Computed values

anatase hafnium(IV) oxide | LDA | calculated direct band gap 4.442 eV; vs experiment: HfO2 (phase not stated): smallest direct gap = 5.9 eV